RhAsS (P213)
functional: HSE06
calculated smallest direct gap: 2.278 eV